Computed values

| compound | theory | remark | E_ads at the step foot (vs. free atom, negative = bound) [eV] |
|---|---|---|---|
| isolated Cr adatom at the B-type step (triangular microfacet) on Cu(111) | r2SCAN+rVV10 | this method missed its lab check on metal adatoms | -3.024 |
| lone Zr adatom at a square-microfaceted A step on Ni(111) | RPBE | the same calculation in r2SCAN+rVV10 missed its lab check on metal adatoms | -6.818 |